{"compound": "Ti3Cu3SiGe2", "space_group": "P-62m", "method": "HSE06", "mean density of states in a window of roughly ±0.2 eV centred on E_F [states/eV per atom]": 0.519}
{"compound": "RhIrRuW", "space_group": "Pmmm, No. 47", "method": "r²SCAN+rVV10", "volume [Å^3/atom]": 14.1}